At the r2SCAN level, Sm₃AuO₆ (P-1, No. 2) shows a C24 of -6.6 GPa, a C25 of -11.2 GPa, a C26 of 10.8 GPa, a C34 of -7.4 GPa, a C35 of -25.5 GPa and a C36 of 1.7 GPa.
According to r2SCAN, orthorhombic Sn$_{4}$Ag$_{4}$Nd$_{3}$ (Immm) has a C44 of 37.7 GPa, a C55 of 39.7 GPa and a C66 of 58.1 GPa.
According to r²SCAN+U, monoclinic VTa$_{2}$Ca$_{2}$O$_{8}$ (C2/c) has a C11 of 156 GPa, a C12 of 104 GPa, a C13 of 81.0 GPa, a C22 of 202 GPa, a C23 of 112 GPa and a C33 of 264 GPa.
At the r2SCAN level, monoclinic TaInSr$_{2}$O$_{6}$ (C2/m) shows a C11 of 277 GPa, a C12 of 91.5 GPa, a C13 of 118 GPa, a C22 of 270 GPa, a C23 of 111 GPa and a C33 of 279 GPa.
At the r²SCAN+rVV10 level, triclinic C$_{2}$H$_{18}$F$_{6}$N$_{8}$O$_{2}$Si (P$\bar{1}$) shows a C44 of 5.7 GPa, a C55 of 15.0 GPa, a C66 of 3.1 GPa, a C14 of -5.1 GPa, a C15 of -1.4 GPa and a C16 of -3.4 GPa.
At the r2SCAN level, triclinic CdGe$_{2}$O$_{5}$ (P$\bar{1}$) shows a C11 of 256 GPa, a C12 of 110 GPa, a C13 of 101 GPa, a C22 of 245 GPa, a C23 of 104 GPa and a C33 of 280 GPa.
At the r2SCAN level, orthorhombic Ag$_{5}$PdBa$_{6}$ (Cmmm) shows a C11 of 43.3 GPa, a C12 of 19.8 GPa, a C13 of 19.0 GPa, a C22 of 44.4 GPa, a C23 of 19.0 GPa and a C33 of 45.0 GPa.
According to r²SCAN+U+rVV10, CsTlMn2Cl6 (C2/c) (remark: elastically unstable) has a C44 of -1.3 GPa, a C55 of 5.1 GPa, a C66 of 8.2 GPa, a C15 of -3.3 GPa, a C25 of -1.0 GPa and a C35 of -1.1 GPa.
According to r2SCAN, monoclinic SnMgF$_{4}$ (C2/c) has a C46 of 3.2 GPa.
According to r²SCAN+rVV10, Dy₆FeTe₂ (P-62m, No. 189) has a C11 of 106 GPa, a C12 of 50.8 GPa, a C13 of 38.8 GPa, a C33 of 91.1 GPa and a C44 of 51.0 GPa.
At the r2SCAN level, orthorhombic Pt$_{3}$Pd$_{3}$Hf$_{2}$ (Pmmm) shows a C44 of 125 GPa, a C55 of 129 GPa and a C66 of 120 GPa.
At the r2SCAN level, rhombohedral Zn$_{3}$TeO$_{6}$ (R$\bar{3}$) shows a C15 of 37.1 GPa.
At the r2SCAN level, tetragonal AlGa$_{3}$Rh$_{4}$La$_{2}$ (P$\bar{4}$m2) shows a C11 of 175 GPa, a C12 of 92.0 GPa, a C13 of 103 GPa, a C33 of 174 GPa, a C44 of 31.3 GPa and a C66 of 33.9 GPa.
At the r²SCAN+U level, U3O8 (Cmmm) shows a C11 of 281 GPa, a C12 of 149 GPa, a C13 of 31.7 GPa, a C22 of 401 GPa, a C23 of 40.9 GPa and a C33 of 537 GPa.
At the r²SCAN+rVV10 level, monoclinic C$_{11}$H$_{11}$NO$_{2}$ (P2$_{1}$) shows a C11 of 19.9 GPa, a C12 of 8.8 GPa, a C13 of 10.7 GPa, a C22 of 20.5 GPa, a C23 of 10.2 GPa and a C33 of 19.6 GPa.
According to r²SCAN+rVV10, monoclinic NiPS$_{4}$ (C2/m) has a C46 of -23.9 GPa.